Within PBEsol, BiLi2SbSr2Te6 (No. 6) ((1,1) superlattice) is found to have a hole mass (harmonic mean over directions) of 0.537 m_e.